Within PET-MAD-S 1.6 (machine-learned potential), wurtzite ZnSe [P63mc] (+2% biaxial strain in the (0001) plane) is found to have a strain energy E_s of 6.782 meV atom⁻¹ and a half-trace of the in-plane stress tensor (compression negative) of 2.338 GPa.

Within MACE-MPA-0 (machine-learned potential), CdZnSeS [Pmm2, no. 25] (-3% biaxial strain parallel to (001)) is found to have a strain energy E_s of 8.122 meV atom⁻¹ and a half-trace of the in-plane stress tensor (compression negative) of -1.819 GPa.

Fe₂OSe [Cmmm, no. 65] (+2% biaxial strain parallel to (001)) was studied in DFT (PBEsol) (remark: doubtful), where its strain energy E_s equals 5.564 meV atom⁻¹.

Pb₂SnSeTe₂ [Cm, no. 8] (-1.5% biaxial strain parallel to (100)) was studied in DFT (PBEsol), where its strain energy E_s equals 2.709 meV atom⁻¹ and its half-trace of the in-plane stress tensor (compression negative) equals -0.892 GPa.

ordered Ge₀.₇₅Si₀.₂₅O₂ [P2/m, no. 10] (+0.8% biaxial strain parallel to (010)) was studied in rigid-ion Morse (force field), where its strain energy E_s equals 1.719 meV atom⁻¹ and its half-trace of the in-plane stress tensor (compression negative) equals 3.684 GPa.

ordered Sc₀.₆Ga₀.₄N [I4/mmm, no. 139] (+2.4% biaxial (001) strain at constant perpendicular cell length) was studied in DFT (PBE) (remark: doubtful), where its strain energy E_s equals 16.04 meV atom⁻¹.

BaAlGe [P-6m2, no. 187] (+2.25% biaxial (0001) strain at constant perpendicular cell length) was studied in PET-OMAD-S (machine-learned potential), where its strain energy E_s equals 10.74 meV atom⁻¹ and its half-trace of the in-plane stress tensor (compression negative) equals 2.568 GPa.

wurtzite ZnO [P63mc] (+1% uniaxial strain along [0001], other dimensions held) was studied in Tersoff (force field), where its strain energy E_s equals 0.803 meV atom⁻¹ and its uniaxial stress (tension positive) equals 2.177 GPa.

Within MACE-MPA-0 (machine-learned potential), Al2NP [R3m] (-3% biaxial strain in the (0001) plane) is found to have a strain energy E_s of 17.77 meV atom⁻¹ and a half-trace of the in-plane stress tensor (compression negative) of -6.218 GPa.

Within MACE-MPA-0 (machine-learned potential), ordered In₀.₅Al₁.₅O₃ [R3, no. 146] (+0.8% biaxial strain parallel to (0001)) is found to have a strain energy E_s of 1.862 meV atom⁻¹ and a half-trace of the in-plane stress tensor (compression negative) of 3.722 GPa.

Cu2SiO4 [I41/amd] (+1.6% biaxial strain in the (001) plane) was studied in SevenNet-l3i5 (machine-learned potential), where its strain energy E_s equals 4.583 meV atom⁻¹ and its half-trace of the in-plane stress tensor (compression negative) equals 4.280 GPa.

ordered Ta₀.₇₅Nb₀.₂₅S₂ [Pmm2, no. 25] (+1% biaxial (010) strain at constant perpendicular cell length) was studied in PBE+D3(BJ), where its strain energy E_s equals 2.559 meV atom⁻¹ and its half-trace of the in-plane stress tensor (compression negative) equals 2.535 GPa.

In₂AlAs₃ [I-4m2, no. 119] (uniaxial strain ε = -3% along [110]) was studied in DFT (r2SCAN), where its strain energy E_s equals 4.358 meV atom⁻¹ and its uniaxial stress (tension positive) equals -1.683 GPa.

Within DFT (LDA), sulfur [Pbam, no. 55] (uniaxial strain ε = +2% along [001]) (remark: doubtful) is found to have a strain energy E_s of 5.760 meV atom⁻¹.

Within PET-OMAD-S (machine-learned potential), TaCo₃ [R-3m, no. 166] (+2.4% biaxial (0001) strain at constant perpendicular cell length) is found to have a strain energy E_s of 22.19 meV atom⁻¹ and a half-trace of the in-plane stress tensor (compression negative) of 12.20 GPa.

Within MACE-MPA-0 (machine-learned potential), BaPbZr₂O₆ [Pmm2, no. 25] (uniaxial strain ε = +1.5% along [001]) is found to have a strain energy E_s of 1.414 meV atom⁻¹ and a uniaxial stress (tension positive) of 1.824 GPa.

Within optB88-vdW, TaWSe4 [C2/m] (+3% biaxial strain in the (100) plane, other dimensions held) is found to have a strain energy E_s of 24.06 meV atom⁻¹ and a half-trace of the in-plane stress tensor (compression negative) of 5.551 GPa.

Sn3SiO8 [C2/m] (+1% biaxial strain in the (001) plane, other dimensions held) was studied in rigid-ion Morse (force field), where its strain energy E_s equals 3.609 meV atom⁻¹ and its half-trace of the in-plane stress tensor (compression negative) equals 5.150 GPa.

Ga₂Al₂Sb₃P [P3m1, no. 156] (+1.5% biaxial strain parallel to (0001)) was studied in TPSS (remark: doubtful: it includes the strain energy of another functional's geometry), where its strain energy E_s equals 0.313 meV atom⁻¹.

Within GFN1-xTB (tight binding), SnGe₉Si₂ [P3m1, no. 156] (+1.2% biaxial strain parallel to (0001)) is found to have a strain energy E_s of 2.915 meV atom⁻¹ and a half-trace of the in-plane stress tensor (compression negative) of 1.567 GPa.

AgCuTa₂O₆ [R32, no. 155] (uniaxial strain ε = +1% along [0001]) was studied in DFT (PBEsol), where its strain energy E_s equals 0.544 meV atom⁻¹ and its uniaxial stress (tension positive) equals 1.687 GPa.

Within PET-OMat-S (machine-learned potential), FeCo2Ni [C2/m] (+3% uniaxial strain along [010], other dimensions held) is found to have a strain energy E_s of 8.924 meV atom⁻¹ and a uniaxial stress (tension positive) of 8.220 GPa.

Ta2MoCo9 [R3m] (+1.6% biaxial strain in the (0001) plane, other dimensions held) was studied in EAM (force field), where its strain energy E_s equals 8.652 meV atom⁻¹ and its half-trace of the in-plane stress tensor (compression negative) equals 6.821 GPa.

Within DFT (LDA), ScInSi₂O₇ [C2, no. 5] (uniaxially strained by +3% along [010], zero transverse strain) is found to have a strain energy E_s of 6.971 meV atom⁻¹ and a uniaxial stress (tension positive) of 6.402 GPa.

Within SevenNet-0 (machine-learned potential), C40 tantalum digermanide (uniaxial strain ε = +0.5% along [0001]) is found to have a strain energy E_s of 0.259 meV atom⁻¹ and a uniaxial stress (tension positive) of 1.048 GPa.

YSc₂N₃ [C2/m, no. 12] (+3% biaxial (100) strain at constant perpendicular cell length) was studied in DFT (r2SCAN) (remark: doubtful), where its strain energy E_s equals 31.68 meV atom⁻¹.

Within GFN1-xTB (tight binding), Co₃NiSi₈ [R-3m, no. 166] (+1% biaxial strain parallel to (0001)) is found to have a strain energy E_s of 1.956 meV atom⁻¹ and a half-trace of the in-plane stress tensor (compression negative) of 2.142 GPa.

Within MACE-MPA-0 (machine-learned potential), iron monoboride [Pnma, no. 62] (uniaxial strain ε = -0.5% along [001]) is found to have a strain energy E_s of 0.228 meV atom⁻¹ and a uniaxial stress (tension positive) of -1.874 GPa.

Within MACE-MPA-0 (machine-learned potential), a sheet of HfZrTaS6 (+3% biaxial strain in its plane) is found to have a strain energy E_s of 19.22 meV atom⁻¹ and a mean in-plane stress (σ_xx + σ_yy)/2 (negative in compression) of 2.544 N/m.

Within DFT (PBE), Mg₂Hg₃Zn₃S₈ [P3m1, no. 156] (-2% biaxial strain parallel to (0001)) is found to have a strain energy E_s of 5.943 meV atom⁻¹ and a half-trace of the in-plane stress tensor (compression negative) of -2.003 GPa.

In₃Ga₃AlSb₇ [R3m, no. 160] (uniaxial strain ε = -2% along [0001]) was studied in LAK, where its strain energy E_s equals 3.687 meV atom⁻¹ and its uniaxial stress (tension positive) equals -1.766 GPa.

Within MACE-MPA-0+D3(BJ) (machine-learned potential), GaAlAsSb [P3m1] (+2% biaxial strain in the (0001) plane, other dimensions held) is found to have a strain energy E_s of 9.478 meV atom⁻¹ and a half-trace of the in-plane stress tensor (compression negative) of 2.814 GPa.